Simulation summary

compound, space group, system, experiment, theory, result
W2MoSi2, P4/mbm, -, -, DFT (r2SCAN), density 12.09 g/cm3; mean NN distance 2.509 Å; unit cell dimension a 6.551 Å; lattice parameter c 3.327 Å; average distance from the W site to its 6 nearest neighbors 2.546 Å
Pt (platinum), R-3m, -, "Pt (cubic, Fm-3m): density 21450 kg/m³ (293 K)", DFT (r2SCAN), density 21.10 g/cm3; mean NN distance 2.753 Å; unit cell dimension a 2.753 Å; lattice parameter c 21.05 Å; average distance from the Pt site to its 12 nearest neighbors 2.791 Å
Sc3Hf3MnTeSe, P-6, spins alternating (10-10) planes, -, DFT (PBEsol), density 8.744 g/cm3; mean NN distance 2.711 Å
Mg2Pb2ZnSe5, Imm2, -, -, DFT (PBEsol), density 5.141 g/cm3; mean NN distance 2.621 Å; unit cell dimension a 4.287 Å; b-axis length 4.303 Å; lattice parameter c 32.33 Å; average distance from the Pb site to its 4 nearest neighbors 2.918 Å
Be3HgZn3Se7, R3m, -, -, hybrid DFT (HSE06), density 5.459 g/cm3; mean NN distance 2.327 Å; unit cell dimension a 3.895 Å; lattice parameter c 67.83 Å; d_avg (Se site to first-shell neighbours) 2.381 Å
C9H7Sb3, P-1, -, -, rVV10, density 3.296 g/cm3; mean NN distance 1.329 Å; unit cell dimension a 3.518 Å; b-axis length 9.654 Å; lattice parameter c 15.27 Å; d_avg (Sb site to first-shell neighbours) 2.180 Å
ZrAuIn, P-42m, -, -, DFT (r2SCAN), density 9.572 g/cm3; mean NN distance 2.819 Å; unit cell dimension a 6.585 Å; lattice parameter c 6.450 Å
Hg6STe5, P3m1, -, -, DFT (r2SCAN), density 7.622 g/cm3; mean NN distance 2.779 Å; unit cell dimension a 4.576 Å; lattice parameter c 22.51 Å; average distance from the Hg site to its 4 nearest neighbors 2.809 Å